Computed values

| Crystal | Space group | System | Functional | Remark | Result | observed |
|---|---|---|---|---|---|---|
| silver subfluoride (Ag2F) | - | (11-20) face, 7.4 Å thick | PBE | - | N(E) within ~0.2 eV of E_F 0.133 states/eV per atom | - |
| LiBeBO3 | P-1 | (010) face, 4.0 Å thick | PBEsol | - | CBM depth below vacuum 1.6 eV | - |
| TaW2Mo2C5 (tantalum tungsten molybdenum carbide) | P3m1 | H_i (q = 0), periodic cell with 40 atoms | r²SCAN | - | N(E) within ~0.4 eV of E_F 0.254 states/eV per atom | - |
| Al2GaP2As | P3m1 | (11-20) face, 7.9 Å thick | HSE06+D3(BJ) | - | calculated smallest valence-to-conduction band gap at the same k-point 2.183 eV | - |
| BAlN2 | Pmn21 | - | PBEsol | - | E_form -1.1 eV atom⁻¹ | - |
| AlVO4 (aluminum vanadium oxide) | I-4m2 | (100) face, 7.4 Å thick | PET-OMat-S (machine-learned potential) | - | surface energy σ 0.3 J m⁻² | - |
| ordered Mg0.5Zn0.5S | R3m | (11-20) face, 3.9 Å thick | PBEsol | - | VBM depth below vacuum 6.4 eV | - |
| MnCoF4 (manganese cobalt fluoride) | - | thin (100)-oriented layer, t_film ≈ 10 Å, surface ∥ parent {110}_tet, Br replacing the outermost F | r²SCAN | - | N(E) within ~0.2 eV of E_F 0.187 states/eV per atom; spin polarisation near the Fermi level -49.82 %; maximum site-projected spin moment 4.232 μ_B | - |
| Cd2HgSTe2 | Imm2 | (010) face, 8.9 Å thick | PET-OMat-S+D3(BJ) (machine-learned potential) | - | surface energy σ 0.3 J m⁻² | - |
| MgInAl10 | C2/m | - | PBE | - | mean bond length at the In site for 12-fold coordination 2.970 Å; mean bond length at the Mg site for 12-fold coordination 2.958 Å | - |
| GeSSe | P3m1 | ultrathin sheet, 1L | HSE06 | doubtful | VBM depth below vacuum 6.5 eV | - |
| GaSb (gallium antimonide) | - | - | vdW-DF-cx | - | atomic volume 30 Å3/atom | - |
| orthorhombic MgGeN2 | Pna21 | (010) surface, 10.0 Å film | LDA | - | VBM depth below vacuum 5.8 eV | - |
| KCu4Se3 | P4/mmm | neutral Cu vacancy, 32-atom cell | r²SCAN | - | mean radial displacement of the defect's first coordination shell (positive outward) -0.066 Å; greatest distance moved by any host atom 0.179 Å | - |
| SrSnS3 | Pnma | (010) surface, 3.9 Å film | r²SCAN | - | surface energy σ 0.2 J m⁻² | - |
| Ga3PBi2 | Imm2 | (100) face, 8.5 Å thick | r2SCAN+SOC | doubtful: it includes the strain energy of another functional's geometry | surface energy σ 0.4 J m⁻² | - |
| Y2O2Te | I4/mmm | (100) face, 7.8 Å thick | PBEsol | - | average nearest-neighbor distance 2.320 Å; slab thickness between the outermost nuclei 5.974 Å; shortest interatomic distance 2.079 Å | - |
| SnO | - | sheet | PBE+D3(BJ) | - | VBM depth below vacuum 5.5 eV | - |
| ordered WGe0.5Si1.5 | P4mm | - | MACE-MPA-0 (machine-learned potential) | - | bulk modulus 272 GPa | - |
| MoSeTe | P-6m2 | vanadium on the Mo site (next to 6 Se), 1/8 substitution | rev-vdW-DF2 | - | calculated energy separation between the highest filled and lowest empty states 0.000 eV | - |
| Zr2NbN3 (zirconium niobium nitride) | P-3m1 | - | PBE | - | E_form -1.5 eV atom⁻¹ | - |
| Al2GeSiO7 | Cm | - | rigid-ion Morse (force field) | - | atomic volume 10 Å3/atom | - |
| ordered Al0.5In1.5BPAs2 | C2 | - | PBE+D3(BJ) | doubtful: it includes the strain energy of another functional's geometry | E_form 0.1 eV atom⁻¹ | - |
| hawleyite (CdS) | - | - | HSE06@PBE | - | calculated largest eigenvalue gap in the neighborhood of the Fermi level 1.894 eV; calculated energy separation between the highest filled and lowest empty states 1.894 eV | band gap = 2.42 eV (sphalerite, 298 K) |
| NbW2Mo2 | C2/m | (100) surface, 13.1 Å film | PBE | - | average nearest-neighbor distance 2.667 Å; slab thickness between the outermost nuclei 11.43 Å; shortest interatomic distance 2.600 Å | - |
| AsP3 | R-3m | - | PBE+D3(BJ) | - | density ρ 4.099 g cm⁻³; average nearest-neighbor distance 2.317 Å; a-axis length 7.060 Å; c-axis length 9.450 Å; mean bond length at the As site for 3-fold coordination 2.437 Å; mean bond length at the P site for 3-fold coordination 2.330 Å | - |
| NaMoSO | R3m | - | PET-MAD-S 1.6 (machine-learned potential) | - | atomic volume 13 Å3/atom | - |
| TiSi (titanium silicide) | Cmmm | - | rev-vdW-DF2 | - | N(E) within ~0.4 eV of E_F 0.612 states/eV per atom | - |
| ordered InSe0.5S0.5 | R3m | ultrathin sheet, 1L | HSE06@PBE | doubtful | CBM depth below vacuum 4.3 eV | - |
| Zr2AlP (zirconium aluminum phosphide) | Pmn21 | - | PBE | - | N(E) within ~0.4 eV of E_F 0.372 states/eV per atom | - |
| Ta3CN2 | P-6m2 | V_N (q = 0), periodic cell with 24 atoms | PBE | - | mean radial displacement of the defect's first coordination shell (positive outward) 0.021 Å; greatest distance moved by any host atom 0.022 Å | - |
| MgO | Fm-3m | (001) surface, 10.5 Å film | vdW-DF-cx | - | calculated band gap 3.8 eV | bulk MgO (magnesia, Fm-3m): band gap = 7.8 eV |